When perovskite-type SrTiO3 in which calcium replaces 1 of the strontium atoms in 8 formula units (relaxed to zero stress, space group P1, pseudocubic lattice a ≤ b ≤ c) is calculated with DFT-PBEsol (remark: not checked against measurements; the perovskite cell's tilts and polarity may come from its cation order), the mean metal–anion–metal bridging angle between octahedra is 167.9 deg.
We ran DFT (LDA) on Nd/Al co-doped CaTiO3 perovskite (3 Nd replacing Ca and 3 Al replacing Ti per 8 f.u.) (single SQS, zero stress, space group P1, pseudocubic axes with a ≤ b ≤ c) (remark: not checked against measurements; the perovskite cell's tilts and polarity may come from its cation order) and found that its mean metal–anion–metal bridging angle between octahedra is 157.0 deg and its maximum lattice angle deviation from 90° is 0.4 deg.
We ran DFT-PBEsol on La/Sc co-doped CaTiO3 perovskite (1 La replacing Ca and 1 Sc replacing Ti per 8 f.u.) (single SQS, zero stress, space group P1, pseudocubic axes with a ≤ b ≤ c) (remark: not checked against measurements; the perovskite cell's tilts and polarity may come from its cation order) and found that its mean metal–anion–metal bridging angle between octahedra is 153.3 deg and its maximum lattice angle deviation from 90° is 1.1 deg.